PbZn(BO3)2 (space group P21/c) by r²SCAN+rVV10 => shear modulus 65 GPa, Young's modulus 170 GPa
NiTa2O6 (space group P42/mnm) by r²SCAN+U, with HSE06's ε∞ => highest vibration at Γ, with the longitudinal shift 886 cm⁻¹
ThMgAsN (space group P4/nmm) by r2SCAN => shear modulus 42 GPa, Young's modulus 106 GPa
Ca2Ag17 (space group R-3m), (01-12) surface by r2SCAN => work function 3.8 eV
tetragonal NaAgBeSiS4 (space group I-4, no. 82), (112) surface by r2SCAN => surface energy 0.4 J/m²
rhombohedral Cs3Sc8Hf4O8N8 (space group R32, no. 155), (0001) surface by r²SCAN+rVV10 => work function 2.3 eV
triclinic Ag4SnGe3P4H12I12 (space group P1, no. 1) by HSE06 => volume 30 Å³ per atom
rhombohedral Li2Ca2MgSn2Te6 (space group R-3m, no. 166) by r²SCAN+rVV10 => net moment 0.0 μB per atom
orthorhombic NaMg2GaTe4 (space group Pmn21, no. 31) by r²SCAN+rVV10 => shear modulus 10 GPa, Young's modulus 27 GPa
tetragonal Cu2MgI4 (space group I-42m, no. 121), (101) surface by r²SCAN+rVV10 => surface energy 0.2 J/m²
cubic holmium digermanate by r2SCAN => energy above competing phases -51 meV/atom
dhcp La (space group P63/mmc), (10-11) surface by r2SCAN => surface energy 0.8 J/m²
triclinic Ge3Nb8SiTe16 (space group P-1, no. 2) by HSE06 => calculated band gap with spin-orbit coupling 0.21 eV
Tl2Co5O10 (space group P-1) by r2SCAN => largest atomic moment 0.68 μB, magnetisation 0.00 T, lead of parallel spins over the best other order -20 meV per magnetic atom
orthorhombic Ni9IrGe2 (space group Cmmm, no. 65) by r2SCAN => largest atomic moment 0.79 μB, magnetisation 0.40 T, size of the spin polarisation at Fermi level 58 %, lead of parallel spins over the best other order 20 meV per magnetic atom
LuCoScSbI2 (space group R3m) by HSE06 => calculated band gap 1.2 eV
cubic Mo2O3 (dimolybdenum trioxide) (space group Ia-3, no. 206), (111) surface, on: cation, u: Mo 1 by r²SCAN+U with 1 eV on Mo => adsorption energy of CO on a metal or metalloid ion -1.60 eV, adsorption energy of H2O on a metal or metalloid ion -1.07 eV, adsorption energy of CO on a metal or metalloid ion less that of H2O -0.52 eV
orthorhombic K2SrBr4 (space group Pbam, no. 55) by r2SCAN => volume 37 Å³ per atom
trigonal Cr3H3SiCO6 (space group P-3, no. 147) by r²SCAN+U+rVV10 => shear modulus 30 GPa, Young's modulus 73 GPa
triclinic PbGa8Ti7O28 (space group P1, no. 1) by HSE06 => energy of formation -2.4 eV per atom
trigonal CoMnTe2 (space group P-3m1, no. 164), (10-10) surface by r2SCAN => surface energy 0.5 J/m²
hexagonal K2Sc6Te9 (space group P-62m, no. 189) by r²SCAN+rVV10 => calculated band gap 0.0 eV
orthorhombic BaSrTiO4 (space group Pnma, no. 62) by r2SCAN => volume 14 Å³ per atom
rhombohedral BiZr7W16O64 (space group R3, no. 146) by r2SCAN => volume 18 Å³ per atom